Ga2Al2N3As (010) [Cm], 6.8 Å thick film / DFT-PBEsol / E_vac − E_CBM 3.86 eV
magnesium platinum silicide Mg2PtSi [P63/mmc], (10-10) facet, 11.0 Å thick film / DFT-PBE (remark: doubtful: it includes the strain energy of another functional's geometry) / surface formation energy 1.36 J/m^2
Hf6CN5 (100) [C2/m], 20.3 Å thick film / DFT-PBEsol / N(E) within ~0.2 eV of EF 0.267 states/eV per atom
InAlPAs [R3m], (11-20) surface, 6.1 Å film / RPBE / ionization potential 5.15 eV
Si3Ge3N8 [Pm], substitutional C impurity at the N site (C_N) (site 5 of 8), dopant: C, 12.5% / DFT-PBE / total spin magnetic moment of the cell 1 μ_B / largest local magnetic moment (spin contribution) 0.353 μ_B
beta-silicon nitride (0001), 4.4 Å thick film / DFT-r2SCAN / ionization potential 6.02 eV
cesium aluminate [Fd-3m], neutral native Al interstitial (Al_i), 32 atoms per supercell / mBJ / total spin magnetic moment of the cell 1 μ_B / largest local magnetic moment (spin contribution) 0.115 μ_B
Pt2SSe3 [Cm], free-standing 2D crystal, number of layers: 1 / r²SCAN+D3(BJ) / cleaving energy 0.43 J/m^2